{"compound": "β-silicon nitride", "space_group": "P6₃/m", "system": "interstitial Ti atom, charge +2, spin 1, about S6 symmetry, nucleus: N with 3 Si at 1.77 to 1.78 Å and 1 Ti at 2.39 Å, 2.39 Å from the atom with the most spin, mean of 6 alike", "method": "hybrid DFT (HSE06)", "principal ¹⁴N hyperfine value (smallest in size) [MHz]": -0.42, "principal ¹⁴N hyperfine value (middle in size) [MHz]": -0.63, "principal ¹⁴N hyperfine value (largest in size) [MHz]": -0.99, "core-polarization part of the isotropic ¹⁴N hyperfine coupling [MHz]": 0.25}
{"compound": "wurtzite aluminum nitride", "system": "vacancy on the Al sublattice, charge -2, spin 1/2, about Cs symmetry, nucleus: N with 3 Al at 1.79 to 1.80 Å, 3.48 Å from the atom with the most spin, mean of 2 alike", "method": "hybrid DFT (HSE06)", "principal ¹⁴N hyperfine value (smallest in size) [MHz]": 0.60, "principal ¹⁴N hyperfine value (middle in size) [MHz]": 0.62, "principal ¹⁴N hyperfine value (largest in size) [MHz]": 5.54, "core-polarization part of the isotropic ¹⁴N hyperfine coupling [MHz]": -1.53}
{"compound": "wurtzite gallium nitride", "space_group": "P6₃mc", "system": "complex of a vacancy on the Ga sublattice and an interstitial H atom, charge -1, spin 1/2, about C1 symmetry, nucleus: N with 4 Ga at 1.95 to 1.96 Å, 2.98 Å from the atom with the most spin, the higher in isotropic coupling's size of 2 such", "method": "hybrid DFT (HSE06)", "principal ¹⁴N hyperfine value (smallest in size) [MHz]": 2.55, "principal ¹⁴N hyperfine value (middle in size) [MHz]": 2.55, "principal ¹⁴N hyperfine value (largest in size) [MHz]": 9.20, "core-polarization part of the isotropic ¹⁴N hyperfine coupling [MHz]": -2.11}
{"compound": "HZO (HfZrO₄)", "space_group": "Pc", "system": "complex of a N-for-O substitution and a vacancy on the O sublattice, polar orthorhombic phase, Hf and Zr in alternate (001) planes, charge 0, spin 1/2, on the O site with 1 Hf and 2 Zr at a mean 2.11 Å and the O site with 2 Hf and 2 Zr at a mean 2.19 Å, about C1 symmetry, nucleus: N with 2 Zr at 2.07 to 2.23 Å and 2 Hf at 2.13 to 2.15 Å, part of the defect, 4.47 Å from the atom with the most spin", "method": "hybrid DFT (HSE06)", "principal ¹⁴N hyperfine value (smallest in size) [MHz]": 1.35, "principal ¹⁴N hyperfine value (middle in size) [MHz]": 1.47, "principal ¹⁴N hyperfine value (largest in size) [MHz]": 6.79, "core-polarization part of the isotropic ¹⁴N hyperfine coupling [MHz]": -1.35}
{"compound": "sinoite (disilicon dinitride oxide)", "system": "complex of a C-for-N substitution and a vacancy on the N sublattice, charge -1, spin 1/2, about C1 symmetry, nucleus: N with 3 Si at 1.70 to 1.75 Å, 1.75 Å from the atom with the most spin", "method": "hybrid DFT (HSE06)", "principal ¹⁴N hyperfine value (smallest in size) [MHz]": 23.4, "principal ¹⁴N hyperfine value (middle in size) [MHz]": 23.9, "principal ¹⁴N hyperfine value (largest in size) [MHz]": 30.6, "core-polarization part of the isotropic ¹⁴N hyperfine coupling [MHz]": -1.56}
{"compound": "boron nitride (BN)", "space_group": "F-43m", "system": "C-for-B substitution, charge 0, spin 1/2, about C3v symmetry, nucleus: N with 4 B at 1.55 to 1.57 Å, 2.95 Å from the atom with the most spin, mean of 3 alike", "method": "hybrid DFT (HSE06)", "remark": "this charge is never the stable one", "principal ¹⁴N hyperfine value (smallest in size) [MHz]": 2.73, "principal ¹⁴N hyperfine value (middle in size) [MHz]": 2.80, "principal ¹⁴N hyperfine value (largest in size) [MHz]": 3.23, "core-polarization part of the isotropic ¹⁴N hyperfine coupling [MHz]": 0.09}
{"compound": "4H-silicon carbide", "space_group": "P6₃mc", "system": "complex of a N-for-C substitution and a P-for-C substitution, 4H polytype, charge +1, spin 1/2, on the hexagonal site of C and the hexagonal site of C, about C1 symmetry, nucleus: N with 4 Si at 1.88 to 1.90 Å, part of the defect, 1.88 Å from the atom with the most spin", "method": "hybrid DFT (HSE06)", "remark": "sensitive to the k-mesh", "principal ¹⁴N hyperfine value (smallest in size) [MHz]": 51.9, "principal ¹⁴N hyperfine value (middle in size) [MHz]": 52.1, "principal ¹⁴N hyperfine value (largest in size) [MHz]": 56.2, "core-polarization part of the isotropic ¹⁴N hyperfine coupling [MHz]": -0.23}